Computed values

[GGA-PBEsol] AlBN₂ [C222], C replacing N (next to 4 B), +3% equibiaxial strain in (110) ∥ cubic {100}, replacing 1 in every 16: net spin magnetic moment per cell = 0.998 μB, largest local spin magnetic moment μ_spin = 0.204 μB
[DFT-LDA] wolframite-type GaTaO4 [P2/c], Se substituting for Ga, 1 in 4: net spin magnetic moment per cell = 0.999 μB
[r2SCAN meta-GGA] LiInPb₂O₆ [R3], neutral In-on-Pb antisite defect (site 2 of 2), 30-atom supercell: net spin magnetic moment per cell = 1 μB, largest local spin magnetic moment μ_spin = 0.124 μB
[vdW-DF-cx+U] β-tellurium trioxide, Mn replacing Te, x_Mn = 25%: net spin magnetic moment per cell = 1 μB, largest local spin magnetic moment μ_spin = 2.919 μB